Simulation summary

Sc-substituted polar orthorhombic HfO₂ with Sc on 6.25% of cation sites and 1.56% of the O sites vacant to compensate it, (001) layer under equibiaxial strain of -2%, one Hf₃₀Sc₂O₆₃ special quasi-random cell, domain-wall-free polarization reversal through the tetragonal phase by r2SCAN+rVV10 (remark: this method missed its lab check; real films switch at far lower fields) => intrinsic coercive field from max. dE/dP along the path, forward switching 16.2 MV/cm, E_c (intrinsic, max. path slope, backward) 15.5 MV/cm
Sr- and Ta-codoped o-Hf₀.₅Zr₀.₅O₂ (Pca2₁), Sr at 6.25% and Ta at 12.5% of the cation sublattice, fully relaxed, one Hf₁₃Zr₁₃Ta₄Sr₂O₆₄ SQS, uniform switching through the tetragonal P4_2/nmc structure by r²SCAN (remark: the same calculation in r2SCAN+rVV10 missed its lab check; real films switch at far lower fields) => intrinsic coercive field from max. dE/dP along the path, forward switching 8.6 MV/cm, E_c (intrinsic, max. path slope, backward) 12.8 MV/cm
Hf₀.₅Zr₀.₅O₂ (Pca2₁) doped with Ti at 12.5% of the cation sublattice, (111) layer under equibiaxial strain of +2%, one Hf₁₄Zr₁₄Ti₄O₆₄ special quasi-random cell, domain-wall-free polarization reversal through the tetragonal phase by r2SCAN+rVV10 (remark: this method missed its lab check; real films switch at far lower fields) => intrinsic coercive field from max. dE/dP along the path, forward switching 8.2 MV/cm, E_c (intrinsic, max. path slope, backward) 8.0 MV/cm
polar o-ZrO₂ co-doped with cation-site Sc (3.12%) and anion-site Cl (1.56%), fully relaxed, one Zr₃₁ScO₆₃Cl SQS, uniform switching through the tetragonal P4_2/nmc structure by r²SCAN (remark: the same calculation in r2SCAN+rVV10 missed its lab check; real films switch at far lower fields) => intrinsic coercive field from max. dE/dP along the path, forward switching 9.1 MV/cm, E_c (intrinsic, max. path slope, backward) 10.3 MV/cm
wurtzite AlN with Mg on 16.7% of the cation sites and Zr on 16.7% of the cation sites, (0001) film at -3% biaxial strain, one quasi-random Al32Mg8Zr8N48 cell, uniform polarization reversal through the layered hexagonal structure by r2SCAN+rVV10 (remark: this method missed its lab check; real films switch at far lower fields) => intrinsic coercive field from max. dE/dP along the path, forward switching 37.7 MV/cm, E_c (intrinsic, max. path slope, backward) 37.0 MV/cm
Ba-substituted polar orthorhombic Hf₀.₇₅Zr₀.₂₅O₂ with Ba on 3.12% of cation sites and 1.56% of the O sites vacant to compensate it, zero stress, single Hf₂₃Zr₈BaO₆₃ SQS cell, homogeneous polarization switching with polar and spacer layers interchanged by r²SCAN (remark: the same calculation in r2SCAN+rVV10 missed its lab check; another path to the same state is lower; real films switch at far lower fields) => intrinsic coercive field from max. dE/dP along the path, forward switching 12.4 MV/cm, E_c (intrinsic, max. path slope, backward) 11.1 MV/cm
HfO₂ (Pca2₁) doped with Ce at 12.5% of the cation sublattice, (001) epitaxial film, biaxial strain of 0%, alloy modelled by one Hf₂₈Ce₄O₆₄ SQS, spatially uniform switching by oxygen transit through the metal planes, via Pbcm by LDA (remark: the same calculation in r2SCAN+rVV10 missed its lab check; real films switch at far lower fields) => intrinsic coercive field from max. dE/dP along the path, forward switching 17.1 MV/cm, E_c (intrinsic, max. path slope, backward) 17.3 MV/cm
Y- and W-codoped o-Hf₀.₅Zr₀.₅O₂ (Pca2₁), Y at 12.5% and W at 6.25% of the cation sublattice, cell relaxed to zero stress, single Hf₁₃Zr₁₃Y₄W₂O₆₄ SQS, all units switched together through Pbcm, oxygen penetrating the cation planes by r²SCAN (remark: the same calculation in r2SCAN+rVV10 missed its lab check; real films switch at far lower fields) => intrinsic coercive field from max. dE/dP along the path, forward switching 18.3 MV/cm, E_c (intrinsic, max. path slope, backward) 20.1 MV/cm